DFT results

r2SCAN+rVV10 run on tetragonal AgAlTe₄Zn₂ [#121] finished: density = 5.52 g/cm^3, energy above the convex hull of competing phases = 5 meV/atom, cohesive energy per atom = 3.00 eV atom⁻¹
r2SCAN+rVV10 run on PbLu6Bi9Te24 [R3m] finished: density = 7.57 g/cm^3, energy above the convex hull of competing phases = 31 meV/atom, cohesive energy per atom = 3.57 eV atom⁻¹, N(EF) = 0.22 per eV per atom
r2SCAN run on rhombohedral KMg₄P₃ [#166] finished: density = 2.05 g/cm^3, energy above the convex hull of competing phases = 26 meV/atom, cohesive energy per atom = 3.02 eV atom⁻¹
r2SCAN run on monoclinic HgLi₄O₆Te [#5] finished: density = 6.02 g/cm^3, energy above the convex hull of competing phases = 65 meV/atom, cohesive energy per atom = 3.77 eV atom⁻¹
r2SCANh run on triclinic Ga₃MnNb₁₁O₃₆W [#1] finished: density = 5.56 g/cm^3, energy above the convex hull of competing phases = 79 meV/atom
r2SCAN run on tetragonal Ca₂O₇SbTa [#115] finished: density = 5.86 g/cm^3, energy above the convex hull of competing phases = 19 meV/atom, cohesive energy per atom = 5.97 eV atom⁻¹
r2SCAN+rVV10 run on Cs2Sn2S3 [P63/mmc] finished: density = 3.79 g/cm^3, energy above the convex hull of competing phases = 58 meV/atom, cohesive energy per atom = 3.47 eV atom⁻¹
r2SCAN+rVV10 run on cubic IrTe₂ (iridium ditelluride) [#205] finished: density = 10.94 g/cm^3, energy above the convex hull of competing phases = 79 meV/atom, cohesive energy per atom = 4.46 eV atom⁻¹, N(EF) = 0.76 per eV per atom; vs experimental value: IrTe2 (P-3m1): density = 10.3 g/cm³ (X-ray density)
PBEsol run on ZrAs2 [Pnma] finished: density = 7.17 g/cm^3, energy above the convex hull of competing phases = -110 meV/atom, N(EF) = 0.12 per eV per atom
r2SCAN+U run on triclinic Fe₁₁O₃₂P₈Ti [#2] finished: density = 3.90 g/cm^3, energy above the convex hull of competing phases = 24 meV/atom
r2SCAN+rVV10 run on RbBa2AgHg2Se2S2F2 [Cm] finished: density = 6.25 g/cm^3, cohesive energy per atom = 3.70 eV atom⁻¹
r2SCAN run on orthorhombic GaIn₅Rh₃Te [#42] finished: density = 8.82 g/cm^3, energy above the convex hull of competing phases = 88 meV/atom, cohesive energy per atom = 3.76 eV atom⁻¹, N(EF) = 0.27 per eV per atom
r2SCAN run on monoclinic O₁₁W₄ [#10] finished: density = 7.14 g/cm^3, energy above the convex hull of competing phases = 38 meV/atom, cohesive energy per atom = 6.48 eV atom⁻¹, N(EF) = 0.25 per eV per atom
r2SCAN run on monoclinic Pt₃RhSb₄ [#10] finished: density = 11.96 g/cm^3, energy above the convex hull of competing phases = 10 meV/atom, cohesive energy per atom = 4.53 eV atom⁻¹, N(EF) = 0.41 per eV per atom
r2SCAN+U run on rhombohedral Al₃MoO₆ [#155] finished: density = 4.88 g/cm^3, energy above the convex hull of competing phases = 20 meV/atom
PBEsol run on tetragonal Ni₂Ta [#139] finished: density = 12.93 g/cm^3, energy above the convex hull of competing phases = 10 meV/atom, N(EF) = 0.43 per eV per atom
r2SCAN run on Sc19Ti13N32 [R32] finished: density = 4.77 g/cm^3, energy above the convex hull of competing phases = 3 meV/atom, cohesive energy per atom = 6.62 eV atom⁻¹, N(EF) = 0.25 per eV per atom
r2SCAN run on Na2PbS2 [P-3m1] finished: density = 4.33 g/cm^3, energy above the convex hull of competing phases = 22 meV/atom, cohesive energy per atom = 3.18 eV atom⁻¹
r2SCAN+rVV10 run on tetragonal ordered Hg₀.₅Zn₆.₅GaAlS₈Cl₄ [#81] finished: density = 3.75 g/cm^3, energy above the convex hull of competing phases = 31 meV/atom, cohesive energy per atom = 3.38 eV atom⁻¹
r2SCAN run on monoclinic Pt₃W [#12] finished: density = 21.01 g/cm^3, energy above the convex hull of competing phases = 18 meV/atom, cohesive energy per atom = 6.52 eV atom⁻¹, N(EF) = 0.62 per eV per atom
r2SCAN run on Cu7Se4 [Cmm2] finished: density = 7.03 g/cm^3, energy above the convex hull of competing phases = 65 meV/atom, cohesive energy per atom = 3.51 eV atom⁻¹, N(EF) = 0.69 per eV per atom
r2SCAN run on hexagonal Ba₃GaN₃ [#176] finished: density = 5.42 g/cm^3, energy above the convex hull of competing phases = -11 meV/atom, cohesive energy per atom = 4.02 eV atom⁻¹
r2SCAN+rVV10 run on BeAl2SnAs4 [Pmn21] finished: density = 4.47 g/cm^3, energy above the convex hull of competing phases = 13 meV/atom, cohesive energy per atom = 3.80 eV atom⁻¹
r2SCAN+rVV10 run on Ca3WO6 [P21/c] finished: density = 5.23 g/cm^3, energy above the convex hull of competing phases = -50 meV/atom, cohesive energy per atom = 6.32 eV atom⁻¹